DFT results

When Li2HgGeO4 (I-42m) is calculated with r2SCAN, for one domain at 0 K, the magnitude of the longitudinal piezoelectric coefficient d_33 along c is 0.0 pC/N.
When tetragonal In2SeS2 (I41md, #109) is calculated with r2SCAN+rVV10, for one domain at 0 K, the magnitude of the longitudinal piezoelectric coefficient d_33 along c is 6.9 pC/N.
When tetragonal Zn3MnS4 (I-42m, #121) is calculated with r2SCAN+rVV10, for one domain at 0 K, the magnitude of the longitudinal piezoelectric coefficient d_33 along c is 0.0 pC/N.
We ran r2SCAN, for one domain at 0 K on tetragonal ZnGa2GeN4 (I-42m, #121) and found that its magnitude of the longitudinal piezoelectric coefficient d_33 along c is 0.0 pC/N.
We ran r2SCAN+U, for one domain at 0 K on rhombohedral Cr3MoO6 (R3, #146) and found that its magnitude of the longitudinal piezoelectric coefficient d_33 along c is 1.3 pC/N.
We ran r2SCAN, for one domain at 0 K on tetragonal ZnInAlSe4 (I-4, #82) and found that its magnitude of the longitudinal piezoelectric coefficient d_33 along c is 0.0 pC/N.
When Bi24O33(PO4)2 (P222) is calculated with r2SCAN, for one domain at 0 K, the magnitude of the longitudinal piezoelectric coefficient d_33 along c is 0.0 pC/N.
We ran r2SCAN+rVV10, for one domain at 0 K on tetragonal In2TeS2 (I41md, #109) and found that its magnitude of the longitudinal piezoelectric coefficient d_33 along c is 8.4 pC/N.
When Ga2GeTe (I-42d) is calculated with r2SCAN, for one domain at 0 K, the magnitude of the longitudinal piezoelectric coefficient d_33 along c is 0.0 pC/N.
When hexagonal gadolinium indate is calculated with r2SCAN, for one domain at 0 K, the magnitude of the longitudinal piezoelectric coefficient d_33 along c is 0.3 pC/N.
We ran r2SCAN, for one domain at 0 K on tetragonal Li2MnSiS4 (I-4, #82) and found that its magnitude of the longitudinal piezoelectric coefficient d_33 along c is 0.0 pC/N.